Computed values

Q: What does DFT-PBEsol give for titanium orthosilicate (TiSiO₄) (space group I4₁/a, No. 88) (+4.5% uniaxial strain along [110])?
A: The calculated smallest valence-to-conduction band gap at the same k-point is 2.392 eV.

Q: What does DFT-PBEsol give for Ag2TaPO6 (space group C2/m)?
A: The average volume per atom is 13.4 Å³ per atom.

Q: What does DFT (r2SCAN) give for Y2Ga2Se (space group R-3m) (+3% biaxial strain in the (0001) plane)?
A: The average volume per atom is 23.1 Å³ per atom.

Q: What does DFT (LDA) give for ferric iodide (FeI₃) (space group C2/m, No. 12)?
A: The largest atomic spin magnetic moment is 3.275 Bohr magnetons.

Q: What does DFT-PBEsol give for orthorhombic KCNS (remark: doubtful: the result may have an error that comes from the set-up or the analysis)?
A: The electron effective mass m* is 0.92 m0.

Q: What does DFT (r2SCAN) give for the Sc-Pt-In compound ScPt₅In₂ (space group I4/mmm, No. 139)?
A: The unit cell dimension a is 4.138 Å, the c-axis lattice parameter is 15.63 Å, the density ρ is 15.50 g/cm3 and the average nearest-neighbor distance is 2.813 Å.

Q: What does r2SCAN+SOC give for the Ti-Ta-Mo-Ir compound TiTaMoIr (space group F4̄3m, No. 216)?
A: The density of states within about 0.2 eV of the Fermi energy is 0.246 states/eV per atom.

Task: estimate the hybrid DFT (HSE06) result for Au3VS3Te (space group R3m).
Answer: calculated smallest valence-to-conduction band gap at the same k-point 1.614 eV and directionally averaged hole effective mass (harmonic mean) 0.455 m0

Task: estimate the mBJ result for B2GaAl2N5 (space group I-4m2).
Answer: electron effective mass m* 0.46 m0

Q: What does DFT (r2SCAN) give for cesium silver bromide (Cs₂AgBr₇) (space group I4/mmm, No. 139) (remark: doubtful)?
A: The directionally averaged hole effective mass (harmonic mean) is 0.473 m0.

Task: estimate the MACE-MPA-0 (machine-learned potential) result for cadmium tin magnesium oxide (Cd₂SnMgO₄) (space group Imm2, No. 44).
Answer: lowest zone-centre optic mode frequency (negative when imaginary) -73.42 cm-1

Q: What does DFT (LDA) give for potassium bismuth niobium oxide (KBiNb₂O₆) (space group I4̄2m, No. 121)?
A: The average volume per atom is 12.6 Å³ per atom.